Calculated properties

formula & case & functional & remark & Bader charge of the reacting O atom at the transition state [e] & Bader charge of the reacting Si atom at the transition state [e] & Bader charge of the reacting Hf atom at the transition state [e] & Bader charge of the reacting Cl atom at the transition state [e] \\
\hline
a-SiO$_2$ with a surface OH coverage of 4.1 per nm² & reaction O-[C3H9Si]* + HfCp2Cl2 → O-Hf(C5H5)2Cl* + [C3H9Si]Cl (HfCp2Cl2 = dichlorobis(cyclopentadienyl)hafnium) at a full inhibitor layer of (dimethylamino)trimethylsilane (bound by SiMe3(NMe2) + H* → SiC3H9* + C2H7N; 2.8 per nm²), less one molecule per cell,, 1.45 nm² supercell & r²SCAN+rVV10 & one patch of a glass that a learned potential made; the slab has a lower form & -1.57 & 2.85 & 2.28 & -0.69 \\